Simulation summary

| Formula | Space group | System | Method | Theoretical lowest direct band-gap energy E_dir [eV] |
|---|---|---|---|---|
| ordered Si0.625Ge0.375 | P-43m, No. 215 | under 2 GPa pressure | PBEsol | 0.338 |
| Ta2LiNaSe6 | R3, No. 146 | - | HSE06@PBE | 1.413 |